Calculated properties

Crystal, Symmetry, System, Theory, Result
Ca2MgPAs, "Cmc21, orthorhombic", +0.8% isotropic strain within the (010) plane, PET-OMat-S (machine-learned potential), E_strained − E_unstrained 0.897 meV/atom; mean in-plane stress (negative in compression) 0.731 GPa
Fr2CuAgO4, "Amm2, orthorhombic", "ε_[100] = +3%, uniaxial", PBEsol, "E_strained − E_unstrained 7.871 meV/atom; uniaxial stress (+ tensile, − compressive) 3.587 GPa"
ordered Mg0.5Zn0.5In2O4, "F-43m, cubic", "ε_[111] = -1.5%, uniaxial", r2SCAN, "E_strained − E_unstrained 1.758 meV/atom; uniaxial stress (+ tensile, − compressive) -2.920 GPa"
ordered In0.25Ga0.25Al0.5N, "I-42m, tetragonal", +1.2% isotropic strain within the (001) plane, r2SCAN, E_strained − E_unstrained 2.387 meV/atom; mean in-plane stress (negative in compression) 2.771 GPa
rock-salt HfC, Fm-3m, +0.5% uniaxial strain along [110], PET-OMat-S (machine-learned potential), "E_strained − E_unstrained 0.362 meV/atom; uniaxial stress (+ tensile, − compressive) 1.883 GPa"
zinc metavanadate, "Amm2, orthorhombic", +1% isotropic strain within the (001) plane, PBEsol, E_strained − E_unstrained 1.451 meV/atom; mean in-plane stress (negative in compression) 1.574 GPa
theta-Al2O3, C2/m, -1% uniaxial strain along [010], SevenNet-0 (machine-learned potential), "E_strained − E_unstrained 0.930 meV/atom; uniaxial stress (+ tensile, − compressive) -3.103 GPa"
AlN, F-43m, +2.25% shear strain between [110] and [001], MACE-MPA-0 (machine-learned potential), E_strained − E_unstrained 2.787 meV/atom; shear stress 3.720 GPa